Q: What does HSE06 ΔSCF on r2SCAN+rVV10 geometries give for a C atom (in C3H7AlO; bonded to 3 H and C; one of 2 alike) of the adsorbed product of the step O-H* + O-AlMe(OiPr)* → (O)2Al(OiPr)* + CH4 (earlier: AlMe2(OiPr) monomer binds at O-H and loses Me as CH4) on hydroxylated (-111) face of monoclinic-phase HfO2 bearing 2.3 terminal and 2.3 bridging OH groups per square nanometer (coverage 0.76 per nm²) (remark: not checked against measurements; the product may have lower forms)?
A: The C 1s CLS (zero at C attached to 3 H and C in gas-phase Me2AlOiPr) is -0.49 eV.

Task: estimate the r2SCAN+rVV10 result for an orthorhombic (Pca2_1) HfO2(111) ferroelectric capacitor with Ru(0001) electrodes at zero bias (6 cation planes thick, hcp Ru strained to fit the film, abrupt single-domain model, polarization counted from cubic fluorite, with 1 O added for each outermost cation at its top interface, polarized away from the top interface) (remark: not checked against measurements; includes any change in the interface's reconstruction).
Answer: oxidation energy of the stoichiometric interface (relative to O2 at 0 K, uncorrected) -2.33 eV per O added

Task: estimate the r2SCAN result for an In atom (bonded to 6 O at 2.12 to 2.31 Å) in In-Ga-Zn oxide (amorphous, 2:1:2 metal atomic ratio) (defect-free, quenched sample 6) (remark: such values missed their lab check, which had only other elements; a learned potential made the glass).
Answer: quadrupole coupling constant C_Q of ¹¹⁵In -95 MHz and EFG asymmetry parameter η 0.41

Task: estimate the r2SCAN on r2SCAN+rVV10 geometries result for a surface Cu atom (bonded to O, and to Cl of the adsorbate; 0.6 Å below the adsorbate-free surface's top heavy atom) beside intact adsorbed SiMe3Cl on clean Cu2O(111) (coverage 0.81 per nm²) (remark: another termination may be more stable; the surface is metastable, as it has a lower form; includes a rearrangement of the slab; at best metastable, as a reacted form is lower).
Answer: ground-state Bader charge of Cu 0.49 e and final-state partial charge on Cu from Bader analysis, including the charge of the core hole 1.04 e

Task: estimate the LDA on r2SCAN+rVV10 geometries result for a shorted capacitor of polar (Pca21) Hf0.5Zr0.5O2 (001) between O-ended IrO2(100) electrodes (8 cation planes thick, ordered alloy, rutile IrO2 strained to fit the film, abrupt single-domain model, polarization counted from cubic fluorite, with 1/2 O removed and 1/2 F added for each outermost cation at its top interface, polarized toward the top interface) (remark: not checked against measurements; an electrode reconstructed; the film became distorted at an interface; the reference film became distorted at an interface).
Answer: Δ(E_CBM − E_F) at the top interface relative to the stoichiometric termination 0.12 eV

Q: What does PBEsol at r2SCAN's lattice give for germanium replacing yttrium next to hydrogen in an interstitial position (Ge_Y–H_i) in cubic yttrium oxide (space group Ia-3, #206) (charge +2, C1 symmetry, local vibrational mode: the 3rd highest of 3 found about its light atoms, a bend or wag of H across its bond to O)?
A: The harm. freq. is 916 cm-1.

Q: What does HSE06 on r2SCAN geometries give for an O atom (bonded to 1 In and 2 Ga at 1.82 to 2.19 Å) in a-InGaO (In:Ga = 1:2) (defect-free, quenched sample 4) (remark: such values missed their lab check; a learned potential made the glass)?
A: The ¹⁷O quadrupolar coupling constant C_Q is 6.34 MHz.

Q: What does PBEsol on r2SCAN geometries give for Si_Ni substitutional defect in amorphous Ni50Zr50 (mean over sites) (remark: not checked against measurements; a learned potential made the glass; only 2 sites gave a value)?
A: The energy of substitution with Si and Ni chemical potentials taken from the bulk elements is -0.75 eV.

Q: What does ωB97M-V/C-PCM//B3LYP-D4 give for the aqueous cleavage of the Ti-O bond of Ti(OH)3-OTi(OH)3 (a cluster model of TiO2) by HF (1 further explicit water, etchant at 1 mol/L, a path on which the metal first binds the new group) (remark: this method missed its lab check; includes the metal's uptake of water; the metal may hold too few waters; forms with a further bridge, which can be much lower, were left out)?
A: The reactant-complex free energy at 25 °C, referenced to the free reactants is 15.7 kJ/mol, the relative Gibbs energy ΔG of the intermediate (bond uncleaved, incoming non-water group bound to the metal, 25 °C, separated reactants as zero) is -40.7 kJ/mol, the ΔG of TS2 vs. separated reactants (Ti–O cleavage, 25 °C) is 32.4 kJ/mol and the ΔG(separated reactants → product complex) at 25 °C is 6.9 kJ/mol.

Q: What does HSE06//r2SCAN+rVV10 give for the reaction HI(g) → I(surface) + 1/2 H2(g) on I-covered Si(111) at 1.3 I atoms/nm², starting from the clean (2×2) reconstruction with adatoms and rest atoms (1.53 nm² cell) (remark: r2SCAN+rVV10 missed its lab check on metals; a rebuilt layer, which a real surface needn't reach)?
A: The average ΔE of reaction over the coverage range from zero to the present coverage is -1.88 eV.

Task: estimate the PBEsol ΔSCF on r2SCAN+rVV10 geometries result for an F atom (in C2H6FSi; bonded to Si, and to Mo of the surface) of reacted SiMe3F (split into C2H6FSi (on Mo) and CH3 (on Mo)) on bare Mo(110) slab (coverage 0.89 per nm²) (remark: not checked against measurements; other products may be lower).
Answer: core-level F 1s binding-energy shift (relative to F bonded to Si in gaseous SiMe3F, after adding the adsorbate-free surface's work function) -1.58 eV

Task: estimate the binary-encounter-Bethe (BEB) theory on G0W0 levels//ωB97X-D3(BJ) result for gaseous Fe(CO)4 (name: tetracarbonyliron) (remark: not checked against measurements; a ground state's spin is unsure).
Answer: total electron-impact ionization cross section Q_ion(8 eV) 0.000542 Å², total electron-impact ionization cross section Q_ion(10 eV) 0.425 Å², total electron-impact ionization cross section Q_ion(12 eV) 0.957 Å², total electron-impact ionization cross section Q_ion(15 eV) 1.68 Å², total electron-impact ionization cross section Q_ion(20 eV) 4.20 Å² and total electron-impact ionization cross section Q_ion(30 eV) 9.02 Å²

Task: estimate the BEEF-vdW on rescaled rev-vdW-DF2 geometries result for N in place of one Sc atom in the top plane of the Sc-terminated ScSi(010) surface (axes c < a < b, N relaxes off the site) (remark: the same calculation in rev-vdW-DF2 missed its lab check on pure metals; metastable, as the impurity lies lower away from the site).
Answer: substitutional impurity formation energy (μ_N set by gaseous NH3 minus 3/2 H2, μ_Sc by bulk solid Sc) 2.32 eV

Q: What does RPBE//rev-vdW-DF2 give for Ir(MeCp)(cod) adsorbed on Ir(211) precovered with 7.7 NH per nm² (1.82 nm² cell, cod: 1,5-cyclooctadiene) (remark: the same calculation in rev-vdW-DF2 missed its lab check on clean surfaces)?
A: The binding energy to the surface (negative if bound) is 0.48 eV.

Q: What does G0W0@ωB97X-D3(BJ)//ωB97X-D3(BJ) give for gaseous MoCp(NO) (name: (cyclopentadienyl)(nitrosyl)molybdenum) (remark: not checked against measurements; a ground state's spin is unsure; spin-contaminated)?
A: The IE of occupied level 1, numbered from the top with degenerate levels merged is 6.7 eV, the IE of occupied level 2, numbered from the top with degenerate levels merged is 7.3 eV, the IE of occupied level 3, numbered from the top with degenerate levels merged is 7.7 eV, the IE of occupied level 4, numbered from the top with degenerate levels merged is 7.8 eV, the IE of occupied level 5, numbered from the top with degenerate levels merged is 8.0 eV and the IE of occupied level 6, numbered from the top with degenerate levels merged is 9.6 eV.

Q: What does r2SCAN+rVV10 on rev-vdW-DF2 geometries give for an ordered monolayer of the phosphonic acid C11H26NO3P (R-PO(OH)2 → RPO3H* + H*, R = 11-aminoundecyl, H* on a surface anion) on bare rutile TiO2(110) (5.23 molecules per nm², 2 per cell) (remark: this kind of calculation missed its lab check; sensitive to the slab's thickness; such changes were mostly too negative; not every molecule is bonded to the surface; protons moved, so the layer isn't quite the equation's product)?
A: The Φ_coated − Φ_uncoated (step in E_vac at zero band bending) is -1.18 eV.

Task: estimate the RPBE on r2SCAN geometries result for sodium diffusion via vacancies in rhodium silicide (space group Pnma, #62) (on Si's site, paired with a vacancy of Si, axes b < a < c) (remark: the same calculation in r2SCAN missed its lab check).
Answer: extrinsic diffusion activation energy (fixed vacancy concentration) 0.61 eV

Q: What does r2SCAN+rVV10 give for the band of the O-H stretch of weakly hydrogen-bonded OH bonded to two Zn (one mode per cell) at the reacting site after the step O-AlCl2* + H2O → O-AlCl(OH)* + HCl (earlier: AlCl3 monomer binds at O-H and loses Cl as HCl) on OH-terminated amorphous InGaZnO4 (6.9 OH nm⁻²) (1.2 nm² cell) (remark: not checked against measurements; one small patch, and a learned potential made the glass; noisy force constants; the product may have lower forms)?
A: The infrared intensity per cell for polarization perpendicular to the surface is 12 km/mol.

Q: What does r2SCAN give for a Ga atom (bonded to 4 O; 3.43 Å from the defect) (the higher in shift of 2 such) at an O vacancy with one H 2.4 Å away (charge -1; as H on metal; the missing O was bonded to 4 Ga; the metals nearest to the vacant site are Ga at 1.2 Å, Ga at 1.5 Å, Ga at 3.2 Å, Ga at 3.4 Å and Ga at 3.4 Å) in Ga2O3 in the amorphous phase (remark: not checked against measurements; a learned potential made the glass; metals trap two of the electrons; without the cell's charged background, about 0.2 eV higher per unit of positive charge; with the core hole its sign may differ)?
A: The initial-state ΔBE(Ga 1s) vs. the Ga mean in the defect-free film is 0.35 eV and the Ga 1s binding energy shift in the initial-state approximation, relative to the same atom without the defect is 0.09 eV.

Task: estimate the HSE06 result for platinum replacing indium (Pt_In) in zinc-blende indium phosphide (charge +1, spin 1, about Cs symmetry, nucleus: In with 4 P at 2.55 to 2.60 Å, 4.13 Å from the atom with the most spin, mean of 2 alike) (remark: the ground state is unsure).
Answer: N↑ − N↓ in the atom's Voronoi cell 0.024 electrons, s contribution to the site's PAW-sphere spin magnetisation 0.004 electrons, p-projected spin magnetization within the atom's PAW sphere 0.017 electrons and N_d↑ − N_d↓ in the atom's PAW sphere 0.007 electrons

Task: estimate the HSE06 result for Si on Ge's site next to Y on Ge's site in alpha-quartz GeO2 (space group P3121) (charge 0, spin 1/2, about C1 symmetry, nucleus: Ge with 4 O at 1.73 to 1.74 Å, 4.42 Å from the atom with the most spin) (remark: a lower, rearranged state exists; the isotropic part lacks core polarization).
Answer: a_iso(⁷³Ge) 0.75 MHz and uniaxial part (A∥ − A_iso)/2 of the Ge-73 hyperfine tensor -0.02 MHz

Task: estimate the LAK on r2SCAN geometries result for an O atom (bonded to 2 In and 1 Ga; 2.89 Å from the defect) at an O vacancy holding one H (charge +1; as H on metal; the missing O was bonded to 1 In and 2 Ga; nearest metals Ga at 1.8 Å, Ga at 2.0 Å, In at 2.6 Å, In at 3.3 Å and In at 3.3 Å) in a-InGaO (In:Ga = 2:1) (remark: such values missed their lab check; a learned potential made the glass).
Answer: ¹⁷O quadrupolar coupling constant C_Q 3.18 MHz

Q: What does r2SCAN+rVV10 give for the reaction O-H* + O-Ta(NtBu)(NEt2)2* → (O)2Ta(NtBu)(NEt2)* + HNEt2 (later ligand exchange; following O-H* + Ta(NtBu)(NEt2)3 → O-Ta(NtBu)(NEt2)2* + HNEt2; the grafted Ta is bonded to one O and one OH of the surface) on hydroxylated hexagonal La2O3(0001) surface with 10.0 OH/nm² (1.20 nm² cell) (remark: this method missed its lab check on barriers; may be largely strain; other bonds change too; the path ends above the lowest product, and the step's own rise may be far lower)?
A: The effective energy barrier including the desorption step (largest climb from any state to any later state) is 1.19 eV.

Task: estimate the HSE06 on r2SCAN geometries result for a Ga atom (bonded to 5 O; 3.25 Å from the defect) at an O vacancy holding two H (charge 0; as two H on metals; the missing O was bonded to 4 Zn; nearest metals Zn at 1.6 Å, Zn at 1.8 Å, Zn at 2.3 Å, Zn at 2.6 Å and Zn at 3.4 Å) in amorphous Ga-Zn oxide (Ga:Zn = 1:2) (remark: such values missed their lab check; a learned potential made the glass).
Answer: nuclear quadrupole coupling constant C_Q of ⁷¹Ga 26.9 MHz